Simulation summary

r²SCAN run on Sc5Ga4 (C2/m) finished: unscreened plasma energy of free electrons = 2.37 eV, least unscreened plasma energy over polarisations = 2.10 eV, lowest plasmon = 14.07 eV, plasmonic quality −ε1/ε2 at 633 nm = 0.22, sunlight absorbed by an opaque piece = 45 %, daylight through a 10 nm film = 37 %
r²SCAN run on BaMg2Ag3 (Cmcm) finished: unscreened plasma energy of free electrons = 3.79 eV, least unscreened plasma energy over polarisations = 3.23 eV, lowest plasmon = 8.24 eV, plasmonic quality −ε1/ε2 at 633 nm = 1.1, sunlight absorbed by an opaque piece = 27 %, daylight through a 10 nm film = 37 %
r²SCAN run on Mg4Zn2Ga5 (P2/m) finished: unscreened plasma energy of free electrons = 7.80 eV, least unscreened plasma energy over polarisations = 6.94 eV, lowest plasmon = 13.16 eV, plasmonic quality −ε1/ε2 at 633 nm = 1.7, sunlight absorbed by an opaque piece = 14 %, daylight through a 10 nm film = 16 %
r²SCAN run on Y2Rh4AlGe3 (P-4m2) finished: unscreened plasma energy of free electrons = 4.08 eV, least unscreened plasma energy over polarisations = 3.14 eV, lowest plasmon = 17.30 eV, plasmonic quality −ε1/ε2 at 633 nm = 0.08, sunlight absorbed by an opaque piece = 41 %, daylight through a 10 nm film = 30 %
r²SCAN run on SrSn2Ge2 (P-3m1) finished: unscreened plasma energy of free electrons = 3.75 eV, least unscreened plasma energy over polarisations = 1.43 eV, lowest plasmon = 13.39 eV, interband onset = 0.58 eV, sunlight absorbed by an opaque piece = 45 %, daylight through a 10 nm film = 14 %
r²SCAN run on Au8Zn2Al (C2/m) finished: unscreened plasma energy of free electrons = 6.70 eV, least unscreened plasma energy over polarisations = 6.11 eV, plasmonic quality −ε1/ε2 at 633 nm = 1.1, sunlight absorbed by an opaque piece = 24 %, daylight through a 10 nm film = 30 %, width of hyperbolic range = 0.00 eV
r2SCAN+rVV10 run on SrLa2AlN (P4/mmm) finished: unscreened plasma energy of free electrons = 2.10 eV, lowest plasmon = 10.91 eV, sunlight absorbed by an opaque piece = 52 %, daylight through a 10 nm film = 32 %, width of hyperbolic range = 0.00 eV, mean interband ε2 from 800 to 2500 nm = 18
r²SCAN run on Y2Au3InAl4 (P-4m2) finished: unscreened plasma energy of free electrons = 5.04 eV, least unscreened plasma energy over polarisations = 3.68 eV, lowest plasmon = 13.61 eV, sunlight absorbed by an opaque piece = 42 %, daylight through a 10 nm film = 26 %, width of hyperbolic range = 0.00 eV
r²SCAN run on La2PdPtZn4 (Amm2) finished: unscreened plasma energy of free electrons = 3.92 eV, least unscreened plasma energy over polarisations = 3.04 eV, lowest plasmon = 12.35 eV, plasmonic quality −ε1/ε2 at 633 nm = 0.04, sunlight absorbed by an opaque piece = 40 %, daylight through a 10 nm film = 23 %
r²SCAN run on SrLaIn4 (F-43m) finished: unscreened plasma energy of free electrons = 3.87 eV, lowest plasmon = 11.38 eV, plasmonic quality −ε1/ε2 at 633 nm = 0.27, sunlight absorbed by an opaque piece = 36 %, daylight through a 10 nm film = 23 %, mean interband ε2 from 800 to 2500 nm = 47
r²SCAN run on Hf4CuAlN2 (P-6m2) finished: unscreened plasma energy of free electrons = 3.49 eV, least unscreened plasma energy over polarisations = 2.00 eV, lowest plasmon = 15.51 eV, sunlight absorbed by an opaque piece = 45 %, daylight through a 10 nm film = 31 %, width of hyperbolic range = 0.00 eV
r²SCAN run on Mg3InSn2 (C2/c) finished: unscreened plasma energy of free electrons = 5.20 eV, least unscreened plasma energy over polarisations = 4.04 eV, lowest plasmon = 12.22 eV, plasmonic quality −ε1/ε2 at 633 nm = 0.53, sunlight absorbed by an opaque piece = 25 %, daylight through a 10 nm film = 12 %
r²SCAN run on nickel germanide (C2/m) finished: unscreened plasma energy of free electrons = 4.74 eV, least unscreened plasma energy over polarisations = 3.35 eV, lowest plasmon = 19.04 eV, plasmonic quality −ε1/ε2 at 633 nm = 0.08, sunlight absorbed by an opaque piece = 42 %, daylight through a 10 nm film = 27 %
r²SCAN run on CsCo2As2 (I4/mmm) finished: unscreened plasma energy of free electrons = 3.01 eV, least unscreened plasma energy over polarisations = 1.17 eV, lowest plasmon = 13.41 eV, plasmonic quality −ε1/ε2 at 633 nm = 0.08, sunlight absorbed by an opaque piece = 59 %, daylight through a 10 nm film = 41 %
r²SCAN run on La3MgSn12 (P4/mmm) finished: unscreened plasma energy of free electrons = 5.53 eV, least unscreened plasma energy over polarisations = 5.48 eV, lowest plasmon = 13.36 eV, plasmonic quality −ε1/ε2 at 633 nm = 1.0, sunlight absorbed by an opaque piece = 22 %, daylight through a 10 nm film = 19 %
r²SCAN run on BaIrPdGe2 (I-4m2) finished: unscreened plasma energy of free electrons = 3.63 eV, least unscreened plasma energy over polarisations = 2.60 eV, lowest plasmon = 11.95 eV, plasmonic quality −ε1/ε2 at 633 nm = 0.27, sunlight absorbed by an opaque piece = 48 %, daylight through a 10 nm film = 33 %